{"formula": "Sn₂ZnZr₈", "sg": "C2/m", "xc": "DFT (r2SCAN)", "plasma frequency [eV]": 2.58, "rms band velocity at the Fermi level [×10⁵ m/s]": 2.20, "λ × ρ0 [×10⁻¹⁶ Ω m²]": 17.7, "minimum plasma frequency [eV]": 2.25, "plasma frequency along the direction where it is highest [eV]": 2.87, "best-axis ρλ [×10⁻¹⁶ Ω m²]": 14.8}
{"formula": "Ni₉Mg₂Sr", "sg": "R3̄m", "xc": "DFT (r2SCAN)", "plasma frequency [eV]": 3.46, "rms band velocity at the Fermi level [×10⁵ m/s]": 2.89, "λ × ρ0 [×10⁻¹⁶ Ω m²]": 13.9, "minimum plasma frequency [eV]": 3.04, "plasma frequency along the direction where it is highest [eV]": 3.65, "best-axis ρλ [×10⁻¹⁶ Ω m²]": 12.6}
{"formula": "La2ZnSe", "sg": "Cmcm", "xc": "r²SCAN+rVV10", "plasma frequency [eV]": 2.52, "rms band velocity at the Fermi level [×10⁵ m/s]": 3.47, "λ × ρ0 [×10⁻¹⁶ Ω m²]": 28.8, "minimum plasma frequency [eV]": 0.65, "plasma frequency along the direction where it is highest [eV]": 3.15, "best-axis ρλ [×10⁻¹⁶ Ω m²]": 19.3}
{"formula": "SnCuAs", "sg": "P3m1", "xc": "DFT (r2SCAN)", "plasma frequency [eV]": 4.94, "rms band velocity at the Fermi level [×10⁵ m/s]": 9.34, "λ × ρ0 [×10⁻¹⁶ Ω m²]": 19.6, "minimum plasma frequency [eV]": 3.82, "plasma frequency along the direction where it is highest [eV]": 5.41, "best-axis ρλ [×10⁻¹⁶ Ω m²]": 16.2}
{"formula": "AlCo₄La₂Ge₃", "sg": "P4̄m2", "xc": "DFT (r2SCAN)", "plasma frequency [eV]": 1.90, "rms band velocity at the Fermi level [×10⁵ m/s]": 1.90, "λ × ρ0 [×10⁻¹⁶ Ω m²]": 28.7, "minimum plasma frequency [eV]": 1.56, "plasma frequency along the direction where it is highest [eV]": 2.04, "best-axis ρλ [×10⁻¹⁶ Ω m²]": 25.6}
{"formula": "MnPt4CuGa2", "sg": "P4/mmm", "xc": "DFT (r2SCAN)", "plasma frequency [eV]": 5.12, "rms band velocity at the Fermi level [×10⁵ m/s]": 6.96, "λ × ρ0 [×10⁻¹⁶ Ω m²]": 13.8, "minimum plasma frequency [eV]": 4.11, "plasma frequency along the direction where it is highest [eV]": 5.56, "best-axis ρλ [×10⁻¹⁶ Ω m²]": 12.0}
{"formula": "Mg2Ni2Al", "sg": "Immm", "xc": "DFT (r2SCAN)", "plasma frequency [eV]": 5.96, "rms band velocity at the Fermi level [×10⁵ m/s]": 6.98, "λ × ρ0 [×10⁻¹⁶ Ω m²]": 10.3, "minimum plasma frequency [eV]": 4.56, "plasma frequency along the direction where it is highest [eV]": 7.31, "best-axis ρλ [×10⁻¹⁶ Ω m²]": 7.11}
{"formula": "PdRhMg₂", "sg": "Fm3̄m", "xc": "DFT (r2SCAN)", "plasma frequency [eV]": 5.70, "rms band velocity at the Fermi level [×10⁵ m/s]": 8.95, "λ × ρ0 [×10⁻¹⁶ Ω m²]": 14.3}
{"formula": "W₅V₅Ti₂", "sg": "P3m1", "xc": "DFT (r2SCAN)", "plasma frequency [eV]": 4.63, "rms band velocity at the Fermi level [×10⁵ m/s]": 3.89, "λ × ρ0 [×10⁻¹⁶ Ω m²]": 10.1, "minimum plasma frequency [eV]": 4.60, "plasma frequency along the direction where it is highest [eV]": 4.70, "best-axis ρλ [×10⁻¹⁶ Ω m²]": 10.1}
{"formula": "YCu2Ga", "sg": "P63/mmc", "xc": "DFT (r2SCAN)", "plasma frequency [eV]": 5.02, "rms band velocity at the Fermi level [×10⁵ m/s]": 5.30, "λ × ρ0 [×10⁻¹⁶ Ω m²]": 11.9, "minimum plasma frequency [eV]": 3.57, "plasma frequency along the direction where it is highest [eV]": 5.60, "best-axis ρλ [×10⁻¹⁶ Ω m²]": 10.4}
{"formula": "Zn₂Pd₅MgCa₂", "sg": "P4/mbm", "xc": "DFT (r2SCAN)", "plasma frequency [eV]": 4.41, "rms band velocity at the Fermi level [×10⁵ m/s]": 5.72, "λ × ρ0 [×10⁻¹⁶ Ω m²]": 16.4, "minimum plasma frequency [eV]": 3.68, "plasma frequency along the direction where it is highest [eV]": 5.60, "best-axis ρλ [×10⁻¹⁶ Ω m²]": 12.0}
{"formula": "AuAgTiMg", "sg": "F4̄3m", "xc": "DFT (r2SCAN)", "plasma frequency [eV]": 3.53, "rms band velocity at the Fermi level [×10⁵ m/s]": 3.81, "λ × ρ0 [×10⁻¹⁶ Ω m²]": 16.3}
{"formula": "Sn₃Ga₅Ba₂", "sg": "C2/c", "xc": "DFT (r2SCAN)", "plasma frequency [eV]": 4.74, "rms band velocity at the Fermi level [×10⁵ m/s]": 8.78, "λ × ρ0 [×10⁻¹⁶ Ω m²]": 20.7, "minimum plasma frequency [eV]": 1.95, "plasma frequency along the direction where it is highest [eV]": 6.12, "best-axis ρλ [×10⁻¹⁶ Ω m²]": 13.0}
{"formula": "ZnCu₃Cs₂F₁₂", "sg": "R3̄m", "xc": "DFT (r2SCAN)", "plasma frequency [eV]": 1.21, "rms band velocity at the Fermi level [×10⁵ m/s]": 1.74, "λ × ρ0 [×10⁻¹⁶ Ω m²]": 76.6, "minimum plasma frequency [eV]": 0.09, "plasma frequency along the direction where it is highest [eV]": 1.48, "best-axis ρλ [×10⁻¹⁶ Ω m²]": 51.3}
{"formula": "Rh₂Mg₂P", "sg": "P4/mbm", "xc": "DFT (r2SCAN)", "plasma frequency [eV]": 4.48, "rms band velocity at the Fermi level [×10⁵ m/s]": 5.46, "λ × ρ0 [×10⁻¹⁶ Ω m²]": 14.2, "minimum plasma frequency [eV]": 3.88, "plasma frequency along the direction where it is highest [eV]": 5.49, "best-axis ρλ [×10⁻¹⁶ Ω m²]": 10.9}
{"formula": "ZnIrMnV", "sg": "F4̄3m", "xc": "DFT (r2SCAN)", "plasma frequency [eV]": 5.21, "rms band velocity at the Fermi level [×10⁵ m/s]": 4.58, "λ × ρ0 [×10⁻¹⁶ Ω m²]": 8.57, "degree of spin polarization of the current [%]": 4}
{"formula": "Pd₂Sc₂Y", "sg": "P4/mbm", "xc": "DFT (r2SCAN)", "plasma frequency [eV]": 2.43, "rms band velocity at the Fermi level [×10⁵ m/s]": 2.43, "λ × ρ0 [×10⁻¹⁶ Ω m²]": 21.9, "minimum plasma frequency [eV]": 2.00, "plasma frequency along the direction where it is highest [eV]": 3.11, "best-axis ρλ [×10⁻¹⁶ Ω m²]": 14.8}
{"formula": "NiFe₃V₁₂", "sg": "Pmmm", "xc": "DFT (r2SCAN)", "plasma frequency [eV]": 3.40, "rms band velocity at the Fermi level [×10⁵ m/s]": 2.89, "λ × ρ0 [×10⁻¹⁶ Ω m²]": 13.1, "minimum plasma frequency [eV]": 3.25, "plasma frequency along the direction where it is highest [eV]": 3.48, "best-axis ρλ [×10⁻¹⁶ Ω m²]": 12.2}
{"formula": "Al₂Zn₂Sc₃", "sg": "C2/m", "xc": "DFT (r2SCAN)", "plasma frequency [eV]": 2.81, "rms band velocity at the Fermi level [×10⁵ m/s]": 3.79, "λ × ρ0 [×10⁻¹⁶ Ω m²]": 24.7, "minimum plasma frequency [eV]": 2.57, "plasma frequency along the direction where it is highest [eV]": 3.01, "best-axis ρλ [×10⁻¹⁶ Ω m²]": 21.8}
{"formula": "GaCrV", "sg": "C2/m", "xc": "DFT (r2SCAN)", "plasma frequency [eV]": 2.59, "rms band velocity at the Fermi level [×10⁵ m/s]": 3.04, "λ × ρ0 [×10⁻¹⁶ Ω m²]": 24.9, "minimum plasma frequency [eV]": 2.24, "plasma frequency along the direction where it is highest [eV]": 2.81, "best-axis ρλ [×10⁻¹⁶ Ω m²]": 22.3}
{"formula": "Al₂MgBa₆", "sg": "Immm", "xc": "DFT (r2SCAN)", "plasma frequency [eV]": 1.32, "rms band velocity at the Fermi level [×10⁵ m/s]": 2.14, "λ × ρ0 [×10⁻¹⁶ Ω m²]": 65.0, "minimum plasma frequency [eV]": 1.11, "plasma frequency along the direction where it is highest [eV]": 1.48, "best-axis ρλ [×10⁻¹⁶ Ω m²]": 52.8}
{"formula": "RuY₃Si₂", "sg": "Pnma", "xc": "DFT (r2SCAN)", "plasma frequency [eV]": 1.98, "rms band velocity at the Fermi level [×10⁵ m/s]": 2.63, "λ × ρ0 [×10⁻¹⁶ Ω m²]": 35.8, "minimum plasma frequency [eV]": 1.05, "plasma frequency along the direction where it is highest [eV]": 3.09, "best-axis ρλ [×10⁻¹⁶ Ω m²]": 15.7}
{"formula": "AgSc₆Te₂", "sg": "P6̄2m", "xc": "DFT (r2SCAN)", "plasma frequency [eV]": 2.38, "rms band velocity at the Fermi level [×10⁵ m/s]": 2.34, "λ × ρ0 [×10⁻¹⁶ Ω m²]": 23.0, "minimum plasma frequency [eV]": 1.25, "plasma frequency along the direction where it is highest [eV]": 3.72, "best-axis ρλ [×10⁻¹⁶ Ω m²]": 10.0}
{"formula": "Sc5TiZn4", "sg": "P4/mmm", "xc": "DFT (r2SCAN)", "plasma frequency [eV]": 2.66, "rms band velocity at the Fermi level [×10⁵ m/s]": 2.79, "λ × ρ0 [×10⁻¹⁶ Ω m²]": 20.9, "minimum plasma frequency [eV]": 1.46, "plasma frequency along the direction where it is highest [eV]": 3.09, "best-axis ρλ [×10⁻¹⁶ Ω m²]": 15.9}
{"formula": "Sn₃Mg₄Ca", "sg": "P4/mmm", "xc": "DFT (r2SCAN)", "plasma frequency [eV]": 1.86, "rms band velocity at the Fermi level [×10⁵ m/s]": 4.62, "λ × ρ0 [×10⁻¹⁶ Ω m²]": 70.0, "minimum plasma frequency [eV]": 1.53, "plasma frequency along the direction where it is highest [eV]": 2.00, "best-axis ρλ [×10⁻¹⁶ Ω m²]": 62.6}
{"formula": "Y₈As₃Te₄Se", "sg": "R3̄m", "xc": "r²SCAN+rVV10", "plasma frequency [eV]": 3.31, "rms band velocity at the Fermi level [×10⁵ m/s]": 5.56, "λ × ρ0 [×10⁻¹⁶ Ω m²]": 26.8, "minimum plasma frequency [eV]": 2.52, "plasma frequency along the direction where it is highest [eV]": 3.65, "best-axis ρλ [×10⁻¹⁶ Ω m²]": 22.6}
{"formula": "Tl₃Eu", "sg": "P6₃/mmc", "xc": "DFT (r2SCAN)", "plasma frequency [eV]": 4.20, "rms band velocity at the Fermi level [×10⁵ m/s]": 5.44, "λ × ρ0 [×10⁻¹⁶ Ω m²]": 16.6, "minimum plasma frequency [eV]": 3.99, "plasma frequency along the direction where it is highest [eV]": 4.58, "best-axis ρλ [×10⁻¹⁶ Ω m²]": 13.2}
{"formula": "ordered Hf₀.₅Zr₀.₅AuGa", "sg": "P6̄m2", "xc": "DFT (r2SCAN)", "plasma frequency [eV]": 2.26, "rms band velocity at the Fermi level [×10⁵ m/s]": 3.25, "λ × ρ0 [×10⁻¹⁶ Ω m²]": 41.2, "minimum plasma frequency [eV]": 1.90, "plasma frequency along the direction where it is highest [eV]": 2.42, "best-axis ρλ [×10⁻¹⁶ Ω m²]": 38.6}
{"formula": "Al₄Au₃NiCa₂", "sg": "P4̄m2", "xc": "DFT (r2SCAN)", "plasma frequency [eV]": 4.81, "rms band velocity at the Fermi level [×10⁵ m/s]": 6.11, "λ × ρ0 [×10⁻¹⁶ Ω m²]": 13.5, "minimum plasma frequency [eV]": 2.57, "plasma frequency along the direction where it is highest [eV]": 5.61, "best-axis ρλ [×10⁻¹⁶ Ω m²]": 10.1}
{"formula": "BiSnBa", "sg": "Cmcm", "xc": "r²SCAN+rVV10", "plasma frequency [eV]": 3.39, "rms band velocity at the Fermi level [×10⁵ m/s]": 6.30, "λ × ρ0 [×10⁻¹⁶ Ω m²]": 31.7, "minimum plasma frequency [eV]": 1.76, "plasma frequency along the direction where it is highest [eV]": 4.70, "best-axis ρλ [×10⁻¹⁶ Ω m²]": 18.3}
{"formula": "GaIrTi₂", "sg": "Cmmm", "xc": "DFT (r2SCAN)", "plasma frequency [eV]": 4.30, "rms band velocity at the Fermi level [×10⁵ m/s]": 4.10, "λ × ρ0 [×10⁻¹⁶ Ω m²]": 11.8, "minimum plasma frequency [eV]": 3.24, "plasma frequency along the direction where it is highest [eV]": 5.32, "best-axis ρλ [×10⁻¹⁶ Ω m²]": 7.96}
{"formula": "Ga₂CuNiLa", "sg": "P4/nmm", "xc": "DFT (r2SCAN)", "plasma frequency [eV]": 4.54, "rms band velocity at the Fermi level [×10⁵ m/s]": 4.41, "λ × ρ0 [×10⁻¹⁶ Ω m²]": 11.3, "minimum plasma frequency [eV]": 3.42, "plasma frequency along the direction where it is highest [eV]": 5.01, "best-axis ρλ [×10⁻¹⁶ Ω m²]": 9.07}